DFT results

| Crystal | Space group | Theory | Mean density of states in a window of roughly ±0.4 eV centred on EF [states/eV per atom] | Near-EF spin polarization [%] | Largest single-site spin moment (m_max) [μB] |
|---|---|---|---|---|---|
| GaIr2Fe4Ge | No. 115 | r2SCAN | 0.500 | -30.05 | 2.945 |